DFT results

| formula | system | functional | remark | ¹⁷O quadrupole coupling C_Q (eQV_zz/h) [MHz] |
|---|---|---|---|---|
| In-Ga-Zn oxide (amorphous, 2:1:1 metal atomic ratio) | O atom (bonded to 2 In and 1 Ga; 3.42 Å from the defect) at interstitial H (charge -1; as H on metal; nearest metals Zn at 1.5 Å, Ga at 2.1 Å, In at 2.6 Å, In at 3.2 Å and Ga at 3.5 Å) | LAK on r²SCAN geometries | such values missed their lab check; a learned potential made the glass; usually not the lowest form at this charge | 4.42 |
| amorphous In-Zn-O with In:Zn = 2:1 | O atom (bonded to 1 In and 3 Zn; to 2 In and 3 Zn without the defect; 3.25 Å from the defect) at an O vacancy (charge +2; the missing O was bonded to 1 In and 3 Zn; nearest metals Zn at 2.0 Å, Zn at 2.0 Å, Zn at 2.3 Å, In at 2.7 Å and In at 3.3 Å) | HSE06 on r²SCAN geometries | such values missed their lab check; a learned potential made the glass | -0.94 |